{"compound": "(001)-oriented Ta3Al surface", "space_group": "Cmcm, no. 63", "system": "7.0 Å thick film", "method": "r²SCAN+SOC", "work function [eV]": 4.8}